Simulation summary

r²SCAN predicts that hexagonal Ti$_{2}$N$_{2}$Se in P6$_{3}$/mmc has a mass density of 5.27 g cm⁻³, a decomposition energy (negative if stable) of 73 meV/atom, a cohesive energy per atom of 5.81 eV per atom and a DOS at the Fermi level of 0.08 per eV per atom.

r²SCAN predicts that orthorhombic YMn2Co in Cmcm, no. 63 has a formation enthalpy of -0.10 eV per atom.

r²SCAN gives monoclinic Zr$_{4}$NiSi$_{4}$ in C2/m a mass density of 5.91 g cm⁻³, a decomposition energy (negative if stable) of 0 meV/atom, a cohesive energy per atom of 6.09 eV per atom and a DOS at the Fermi level of 0.38 per eV per atom.

r²SCAN gives tetragonal KLiGe$_{2}$ in I-42d a net magnetic moment μ of 0.00 Bohr magnetons per atom.

r²SCAN+U gives trigonal NiIn$_{3}$O$_{6}$ in P-3 a volume per atom of 11.9 Å3/atom.

r²SCAN gives rhombohedral NiSi$_{3}$ in R-3m a mass density of 3.77 g cm⁻³, a decomposition energy (negative if stable) of 55 meV/atom, a cohesive energy per atom of 4.87 eV per atom and a DOS at the Fermi level of 0.21 per eV per atom.

r²SCANh gives monoclinic LiAgBeSiS$_{4}$ in Pc a theoretical direct band gap of 4.38 eV and a mass density of 3.14 g cm⁻³.

r²SCAN+rVV10 gives monoclinic AgTaSb$_{2}$S$_{6}$ in P2$_{1}$/c a formation enthalpy of -0.54 eV per atom.